{"compound": "tetragonal Nb3MoRu2", "space_group": "P4/mmm", "system": "+0.75% [001] uniaxial strain", "method": "MS0", "reflectance at 589 nm [%]": 63.37, "refractive index at 589 nm": 4.401, "extinction coefficient at 589 nm": 4.345, "refractive index at 193 nm": 0.972, "extinction coefficient at 193 nm": 3.146}